First-principles data

Calculations on FeSi<sub>2</sub>(111) surface (Fm-3m) (6.2-Å-thick slab) with GGA-PBE yield a calculated E<sub>gap</sub> of 0.0 eV. In the lab, bulk FeSi2 (β, Cmce) shows a band gap of 0.85 eV (direct, approximate).
Calculations on the (0001) surface of dhcp Co (P63/mmc) (13.9 Å film) with GGA-PBEsol yield a total magnetic moment per atom of 1.6 μ_B/atom.
With LDA, we obtain for a 2D sheet of Janus PtSSe (2 layers thick) (remark: doubtful) an ionisation energy of 5.9 eV.
Calculations on zinc blende InP(110) surface (F-43m) (8.2-Å-thick slab) with PET-MAD-S 1.6+D3(BJ) (machine-learned potential) yield a surface formation energy of 0.8 J m-2. Measurements on the (110) surface of InP (F-43m) find a surface energy of 0.86 J/m² (single crystal, (110) face, indentation bend fracture).